Simulation summary

With PBEsol, we obtain for a film with its surfaces parallel to the (10-11) planes of Na2Li2PbSb2 (~8 Å thick, indexed on the ordered crystal's axes, outermost Li replaced by Cu) an E_vac − E_VBM of 3.93 eV.
With HSE06, we obtain for the (001) BaCu2Se2 surface [Pnma] (10.6 Å thick) an E_vac − E_VBM of 3.40 eV.
With HSE06, we obtain for the (010) surface of CsGeTaS5 [P-1] (13.2 Å film) an E_vac − E_VBM of 5.71 eV.
Calculations on the (110) SrAgBi surface [F-43m] (7.5 Å thick) with r2SCAN yield an E_vac − E_VBM of 3.92 eV.
Calculations on the (100) surface of BaCaCdSb2 [Cmc21] (4.7 Å film) with HSE06 yield an E_vac − E_VBM of 4.22 eV.
Calculations on a sheet of Mo2Se3Te [Pm] (1 layer) with HSEsol (remark: doubtful: this k-mesh is coarse for a metal) yield an E_vac − E_VBM of 5.53 eV.
With sX-LDA, we obtain for a two-dimensional crystal of Bi2S2Te [R3m] (thickness 1 layer) (remark: doubtful) an E_vac − E_VBM of 6.76 eV.
Calculations on the (010) surface of Cs2BaCd2Te4 [C2/m] (9.4 Å film) with r2SCAN yield an E_vac − E_VBM of 3.94 eV.